Calculated properties

Calculations on the F_O–F_i pair in m-ZrO2 (charge -1, spin 1/2, on the O site with 3 Zr at a mean 2.09 Å, about C1 symmetry, nucleus: Zr with 6 O at 2.03 to 2.30 Å and 1 F at 2.34 Å, 3.42 Å from the atom with the most spin) with DD-PBE0 on HSE06 geometries (remark: hardly checked against measurements for such a metal; much of the isotropic part may be the PAW potential's error; the isotropic part is numerically unsure by about 3 MHz; the orbital term is left out, and may be large; the isotropic part lacks core polarization) yield a ⁹¹Zr Fermi contact term A_iso of 7.22 MHz.